First-principles data

Al17Mo4S32 (No. 111) / r²SCAN (remark: the magnetic order is undecided) / largest atom-resolved magnetic moment 0.17 Bohr magnetons / μ_0M_s 0.01 T
CoBe2 (No. 181) / r²SCAN / average volume per atom 8.4 Å³/atom